First-principles data

alpha-alumina (R-3c), Mg dopant on an Al site adjacent to a Si dopant on an Al site, charge -1, spin 1/2, about C1 symmetry, nucleus: O with 3 Al at 1.79 to 1.92 Å, 2.32 Å from the atom with the most spin
functional: DD-PBE0 on HSE06 geometries
remark: this charge is never the stable one
isotropic hyperfine parameter a for ¹⁷O: -92.4 MHz
¹⁷O dipolar hyperfine coupling T (A∥ = a_iso + 2T): -11.3 MHz
e²qQ/h for ¹⁷O: 2.40 MHz
atomic spin population (Voronoi partitioning): 0.082 electrons

HfSiO4 (I41/amd), vanadium (V, which isn't a vacancy) on Hf's site, charge 0, spin 1/2, about D2d symmetry, nucleus: O with 1 Si at 1.62 Å and 2 Hf at 2.12 to 2.26 Å, 4.04 Å from the atom with the most spin, mean of 8 alike
functional: PBEsol on HSE06 geometries
isotropic hyperfine parameter a for ¹⁷O: -0.38 MHz
¹⁷O dipolar hyperfine coupling T (A∥ = a_iso + 2T): -0.28 MHz
atomic spin population (Voronoi partitioning): 0.001 electrons

magnesium oxide (MgO), N dopant on an O site adjacent to a N dopant on an O site, charge -1, spin 1/2, about D2h symmetry, nucleus: O with 6 Mg at 2.08 to 2.14 Å, 3.02 Å from the atom with the most spin, mean of 8 alike
functional: DD-PBE0 on HSE06 geometries
isotropic hyperfine parameter a for ¹⁷O: -0.45 MHz
¹⁷O dipolar hyperfine coupling T (A∥ = a_iso + 2T): -0.78 MHz
e²qQ/h for ¹⁷O: 0.22 MHz
atomic spin population (Voronoi partitioning): 0.003 electrons

ordered Hf0.5Zr0.5O2 (Pc), W dopant on a Hf site adjacent to an O monovacancy, polar orthorhombic phase, Hf and Zr in alternate (001) planes, charge +3, spin 1/2, on the O site with 2 Hf and 2 Zr at a mean 2.19 Å, about C1 symmetry, nucleus: O with 1 W at 1.95 Å, 2 Zr at 2.12 to 2.32 Å and 1 Hf at 2.64 Å, 1.95 Å from the atom with the most spin
functional: r2SCAN on HSE06 geometries
remark: in a test radical the isotropic part was over 25% off the all-electron value
isotropic hyperfine parameter a for ¹⁷O: -4.23 MHz
¹⁷O dipolar hyperfine coupling T (A∥ = a_iso + 2T): -7.35 MHz

α-quartz silica, C dopant on an O site adjacent to Cu at an interstitial site, charge +2, spin 1/2, about C1 symmetry, nucleus: O with 2 Si at 1.68 to 1.69 Å and 1 Cu at 1.86 Å, 2.54 Å from the atom with the most spin
functional: r2SCAN on HSE06 geometries
remark: may be spin-contaminated; in a test radical the isotropic part was over 25% off the all-electron value
isotropic hyperfine parameter a for ¹⁷O: 10.7 MHz
¹⁷O dipolar hyperfine coupling T (A∥ = a_iso + 2T): 3.57 MHz

wurtzite ZnO (P63mc), Ag on Zn's site next to a vacancy of Zn, charge +1, spin 1, about C1 symmetry, nucleus: O with 3 Zn at 2.01 Å, with the most spin
functional: r2SCAN on HSE06 geometries
remark: the ground state is unsure; in a test radical the isotropic part was over 25% off the all-electron value
isotropic hyperfine parameter a for ¹⁷O: -36.5 MHz
¹⁷O dipolar hyperfine coupling T (A∥ = a_iso + 2T): -43.0 MHz

monoclinic hafnium oxide, Nb dopant on a Hf site adjacent to a Sc dopant on a Hf site, charge -1, spin 1/2, about C1 symmetry, nucleus: O with 3 Hf at 2.15 to 2.26 Å and 1 Nb at 2.17 Å, 2.17 Å from the atom with the most spin
functional: DD-PBE0 on HSE06 geometries
isotropic hyperfine parameter a for ¹⁷O: 1.50 MHz
¹⁷O dipolar hyperfine coupling T (A∥ = a_iso + 2T): -3.89 MHz
e²qQ/h for ¹⁷O: -1.09 MHz
atomic spin population (Voronoi partitioning): 0.035 electrons

monoclinic zirconia, Nb dopant on a Zr site adjacent to an Y dopant on a Zr site, charge -1, spin 1/2, about C1 symmetry, nucleus: O with 3 Zr at 2.12 to 2.29 Å and 1 Nb at 2.20 Å, 2.2 Å from the atom with the most spin
functional: r2SCAN on HSE06 geometries
remark: in a test radical the isotropic part was over 25% off the all-electron value
isotropic hyperfine parameter a for ¹⁷O: -2.56 MHz
¹⁷O dipolar hyperfine coupling T (A∥ = a_iso + 2T): -3.26 MHz

rutile GeO2 (P42/mnm), Ir on Ge's site, charge +1, spin 1, about D2h symmetry, nucleus: O with 3 Ge at 1.88 to 1.92 Å, 3.46 Å from the atom with the most spin, mean of 4 alike
functional: DD-PBE0 on HSE06 geometries
isotropic hyperfine parameter a for ¹⁷O: -1.85 MHz
¹⁷O dipolar hyperfine coupling T (A∥ = a_iso + 2T): -0.47 MHz
e²qQ/h for ¹⁷O: 8.06 MHz
atomic spin population (Voronoi partitioning): 0.004 electrons

beta-gallium oxide, Be dopant on a Ga site adjacent to an In dopant on a Ga site, charge 0, spin 1/2, on the Ga site with 4 O at a mean 1.84 Å and the Ga site with 6 O at a mean 2.00 Å, about C1 symmetry, nucleus: O with 1 Be at 1.61 Å and 2 Ga at 1.83 to 1.94 Å, 2.55 Å from the atom with the most spin
functional: HSE06
isotropic hyperfine parameter a for ¹⁷O: -7.79 MHz
¹⁷O dipolar hyperfine coupling T (A∥ = a_iso + 2T): -9.18 MHz
e²qQ/h for ¹⁷O: 5.25 MHz
electric field gradient asymmetry parameter: 0.44
atomic spin population (Voronoi partitioning): 0.051 electrons
local s-channel spin population (PAW-sphere projection): 0.001 electrons

ZrSiO4 (I41/amd), La on Zr's site next to N on O's site, charge +1, spin 1/2, about C1 symmetry, nucleus: O with 1 Si at 1.60 Å and 2 Zr at 2.12 to 2.50 Å, 2.28 Å from the atom with the most spin
functional: r2SCAN on HSE06 geometries
remark: a lower, rearranged state exists; in a test radical the isotropic part was over 25% off the all-electron value
isotropic hyperfine parameter a for ¹⁷O: -31.4 MHz
¹⁷O dipolar hyperfine coupling T (A∥ = a_iso + 2T): -20.9 MHz

IGZO (InGaZnO4) (P2/m), W dopant on an In site, Ga and Zn ordered in rows, charge +1, spin 1, on the In site with 6 O at a mean 2.19 Å, about C2h symmetry, nucleus: O with 1 Ga at 1.95 Å and 3 In at 2.20 to 2.24 Å, 3.99 Å from the atom with the most spin, mean of 2 alike
functional: HSE06
remark: sensitive to the k-mesh
isotropic hyperfine parameter a for ¹⁷O: -3.84 MHz
¹⁷O dipolar hyperfine coupling T (A∥ = a_iso + 2T): 0.40 MHz
e²qQ/h for ¹⁷O: -1.66 MHz
electric field gradient asymmetry parameter: 0.10
atomic spin population (Voronoi partitioning): 0.009 electrons
local s-channel spin population (PAW-sphere projection): 0.001 electrons